DFT results

regular Zn–O bond near the interface between amorphous InGaZnO₄ and amorphous SiO₂ on top of it, 0.6 Å into the amorphous SiO2 from interface 1, total charge 0, reaction: Zn-O + HF → Zn-F + H-O | r2SCAN + harmonic transition-state theory (remark: one path at one site in one model; only H's modes are counted, with one too many at the saddle; no tunnelling; not checked against measurements) | deuterium kinetic isotope effect (k_H/k_D) on the forward rate constant at 125 °C: 1.3 | deuterium kinetic isotope effect (k_H/k_D) on the forward rate constant at 400 °C: 1.2
In DB (neighbors: 2 As, 1 O) near the HfO₂/InAs(001) interface (In-terminated InAs), 0.3 Å into the InAs from interface 1, the upper cation-terminated (001) face of InAs against HfO2, total charge 0, reaction: In• + H2 → In-H + H | r2SCAN + harmonic transition-state theory (remark: one path at one site in one model; the released atom ends up bonded, not free; an end point may not be fully relaxed; only H's modes are counted; no tunnelling; not checked against measurements) | deuterium kinetic isotope effect (k_H/k_D) on the forward rate constant at 125 °C: 4.4 | deuterium kinetic isotope effect (k_H/k_D) on the forward rate constant at 400 °C: 2.7
an O vacancy near the interface of amorphous HfO2 on amorphous Al2O3, 5.0 Å into the amorphous Al2O3 from interface 1, total charge 0, reaction: the O vacancy + H2 → 2 H on its cations | r2SCAN + harmonic transition-state theory (remark: one path at one site in one model; may include a change elsewhere in the stack; only H's modes are counted, with one too many at the saddle; no tunnelling; not checked against measurements) | deuterium kinetic isotope effect (k_H/k_D) on the forward rate constant at 125 °C: 1.5 | deuterium kinetic isotope effect (k_H/k_D) on the forward rate constant at 400 °C: 1.3 | hydrogen/deuterium rate ratio of the back reaction at 125 °C: 2.1 | hydrogen/deuterium rate ratio of the back reaction at 400 °C: 1.3
V_O defect in the interface region of a-Al₂O₃ on a-InGaZnO₄, 1.4 Å into the amorphous Al2O3 from interface 2, total charge +2, reaction: H in the O vacancy + H on a nearby anion → the vacancy + H2 | r2SCAN + harmonic transition-state theory (remark: one path at one site in one model; the start differs between HSE06 and r2SCAN; only H's modes are counted, with one too many at the saddle; no tunnelling; not checked against measurements) | deuterium kinetic isotope effect (k_H/k_D) on the forward rate constant at 125 °C: 1.7 | deuterium kinetic isotope effect (k_H/k_D) on the forward rate constant at 400 °C: 1.2
a regular Si-O bond near the interface of SiO2 on Si(001), 0.7 Å into the amorphous SiO2 from interface 1, total charge 0, reaction: among the atoms of Si-O + H2, a step that breaks H-H and forms Si-H and O-H | r2SCAN + harmonic transition-state theory (remark: one path at one site in one model; a more direct path may be much lower; only H's modes are counted; no tunnelling; not checked against measurements) | deuterium kinetic isotope effect (k_H/k_D) on the forward rate constant at 125 °C: 1.6 | deuterium kinetic isotope effect (k_H/k_D) on the forward rate constant at 400 °C: 1.8 | hydrogen/deuterium rate ratio of the back reaction at 125 °C: 3.9 | hydrogen/deuterium rate ratio of the back reaction at 400 °C: 2.5
SiO₂ on strained Si₀.₇₅Ge₀.₂₅(110), lattice-matched in-plane to Si, Si dangling bond (backed by three Si, a centre of the Pb family) near the interface, 0.7 Å into the Si0.75Ge0.25 from interface 2, total charge 0, reaction: Si-H → bare Si + H in a nearby bond | r2SCAN + harmonic transition-state theory (remark: one path at one site in one model; only H's modes are counted; no tunnelling; the same calculation in HSE06 missed its lab check) | deuterium kinetic isotope effect (k_H/k_D) on the forward rate constant at 125 °C: 2.0 | deuterium kinetic isotope effect (k_H/k_D) on the forward rate constant at 400 °C: 1.7 | hydrogen/deuterium rate ratio of the back reaction at 125 °C: 1.9 | hydrogen/deuterium rate ratio of the back reaction at 400 °C: 1.6
regular Al–O bond near the interface between amorphous InGaZn₄O₇ and amorphous Al₂O₃ on top of it, 1.3 Å into the amorphous Al2O3 from interface 2, total charge 0, reaction: among the atoms of Al-O + HF, a step that breaks Ga-O, In-O, Zn-F, Zn-O, O-Al, O-H, Al-O and Al-O and forms In-O, Zn-O, O-Al, O-H, O-Al, Al-O, Al-F and Al-F | r2SCAN + harmonic transition-state theory (remark: one path at one site in one model; a more direct path may be much lower; more than one step, with one saddle converged; only H's modes are counted, with one too many at the saddle; no tunnelling; not checked against measurements) | deuterium kinetic isotope effect (k_H/k_D) on the forward rate constant at 125 °C: 0.9 | deuterium kinetic isotope effect (k_H/k_D) on the forward rate constant at 400 °C: 0.9 | hydrogen/deuterium rate ratio of the back reaction at 125 °C: 1.1 | hydrogen/deuterium rate ratio of the back reaction at 400 °C: 1.0
a Si dangling bond (backed by two Ge and one O) near the interface of HfO2/SiO2 on Si0.75Ge0.25(001) strained to Si, 0.4 Å into the Si0.75Ge0.25 from interface 4, the lower (001) face of Si0.75Ge0.25 against SiO2, total charge 0, reaction: Si• + HCl → Si-Cl + H | r2SCAN + harmonic transition-state theory (remark: one path at one site in one model; the released atom ends up bonded, not free; only H's modes are counted, with one too many at the saddle; no tunnelling; not checked against measurements) | deuterium kinetic isotope effect (k_H/k_D) on the forward rate constant at 125 °C: 1.7 | deuterium kinetic isotope effect (k_H/k_D) on the forward rate constant at 400 °C: 1.3
an O vacancy near the interface of amorphous HfO2 on amorphous InGaZnO4, 0.7 Å into the amorphous HfO2 from interface 2, total charge +1, reaction: H in the O vacancy → the vacancy + H on a nearby anion | r2SCAN + harmonic transition-state theory (remark: one path at one site in one model; only H's modes are counted; no tunnelling; not checked against measurements) | deuterium kinetic isotope effect (k_H/k_D) on the forward rate constant at 125 °C: 1.8 | deuterium kinetic isotope effect (k_H/k_D) on the forward rate constant at 400 °C: 1.6 | hydrogen/deuterium rate ratio of the back reaction at 125 °C: 4.0 | hydrogen/deuterium rate ratio of the back reaction at 400 °C: 2.3
a C dangling bond (backed by three C) near the interface of SiO2 on diamond(111), 0.7 Å into the diamond from interface 1, total charge 0, reaction: C• + H2 → C-H + H | r2SCAN + harmonic transition-state theory (remark: one path at one site in one model; only H's modes are counted; no tunnelling; not checked against measurements) | deuterium kinetic isotope effect (k_H/k_D) on the forward rate constant at 125 °C: 2.8 | deuterium kinetic isotope effect (k_H/k_D) on the forward rate constant at 400 °C: 2.3 | hydrogen/deuterium rate ratio of the back reaction at 125 °C: 2.4 | hydrogen/deuterium rate ratio of the back reaction at 400 °C: 1.9
Si₂N₂O layer on Si(001), Si dangling bond (backed by three Si, a centre of the Pb family) near the interface, 0.8 Å into the Si from interface 1, total charge 0, reaction: Si-H → H in one of that atom's back bonds | r2SCAN + harmonic transition-state theory (remark: one path at one site in one model; only H's modes are counted, with one too many at the saddle; no tunnelling; the same calculation in HSE06 missed its lab check) | deuterium kinetic isotope effect (k_H/k_D) on the forward rate constant at 125 °C: 1.4 | deuterium kinetic isotope effect (k_H/k_D) on the forward rate constant at 400 °C: 1.2
threefold-coordinated Si with two C and one N neighbours and an unpaired dangling bond, near the nitrided SiO$_{2}$/4H-SiC(11$\bar{2}$0) interface, 0.6 Å into the 4H-SiC from interface 1, total charge 0, reaction: Si-H + H2O → Si-OH + H2 | r2SCAN + harmonic transition-state theory (remark: one path at one site in one model; only H's modes are counted; no tunnelling; not checked against measurements) | deuterium kinetic isotope effect (k_H/k_D) on the forward rate constant at 125 °C: 4.4 | deuterium kinetic isotope effect (k_H/k_D) on the forward rate constant at 400 °C: 2.6 | hydrogen/deuterium rate ratio of the back reaction at 125 °C: 2.2 | hydrogen/deuterium rate ratio of the back reaction at 400 °C: 2.1
V_O defect in the interface region of a-HfO₂ on a-InGa₃Zn₂O₈, 0.7 Å into the amorphous InGa3Zn2O8 from interface 1, total charge +2, reaction: H in the O vacancy + H on a nearby anion → the vacancy + H2 | r2SCAN + harmonic transition-state theory (remark: one path at one site in one model; the H2 is bound to the site; the reactants have a lower arrangement; only H's modes are counted, with one too many at the saddle; no tunnelling; not checked against measurements) | deuterium kinetic isotope effect (k_H/k_D) on the forward rate constant at 125 °C: 1.7 | deuterium kinetic isotope effect (k_H/k_D) on the forward rate constant at 400 °C: 1.3
an As dangling bond (backed by three Ga) near the interface of HfO2 on GaAs(110), 1.2 Å into the GaAs from interface 2, the lower (110) face of GaAs against HfO2, total charge +1, reaction: among the atoms of As-H + H on an anion, a step that breaks As-H and O-H and forms As-H and As-H | r2SCAN + harmonic transition-state theory (remark: one path at one site in one model; a more direct path may be much lower; only H's modes are counted; no tunnelling; not checked against measurements) | deuterium kinetic isotope effect (k_H/k_D) on the forward rate constant at 125 °C: 3.1 | deuterium kinetic isotope effect (k_H/k_D) on the forward rate constant at 400 °C: 2.0
regular Ga–O bond near the interface between amorphous In₃GaZn₂O₈ and amorphous Al₂O₃ on top of it, 0.4 Å into the amorphous Al2O3 from interface 1, total charge 0, reaction: Ga-O + HF → Ga-F + H-O | r2SCAN + harmonic transition-state theory (remark: one path at one site in one model; only H's modes are counted, with one too many at the saddle; no tunnelling; not checked against measurements) | deuterium kinetic isotope effect (k_H/k_D) on the forward rate constant at 125 °C: 1.0 | deuterium kinetic isotope effect (k_H/k_D) on the forward rate constant at 400 °C: 1.0
unsaturated Ge bond with Ge_2Si back-bonds near the SiO₂/Si₀.₂₅Ge₀.₇₅(001) interface, Si₀.₂₅Ge₀.₇₅ being strain-free, 0.5 Å into the Si0.25Ge0.75 from interface 2, total charge 0, reaction: Ge• + H2 → Ge-H + H | r2SCAN + harmonic transition-state theory (remark: one path at one site in one model; the released atom ends up bonded, not free; the reactants have a lower arrangement; only H's modes are counted, with one too many at the saddle; no tunnelling; the same calculation in HSE06 missed its lab check) | deuterium kinetic isotope effect (k_H/k_D) on the forward rate constant at 125 °C: 2.3 | deuterium kinetic isotope effect (k_H/k_D) on the forward rate constant at 400 °C: 1.7